Calculated properties

r2SCAN+rVV10 gives α-cristobalite SiO2(101) with 4.9 Cl per nm² (remark: a thin slab's edges, which may be those of its other face) a valence band maximum relative to vacuum of -8.56 eV and a CBM vs. vacuum of -1.80 eV.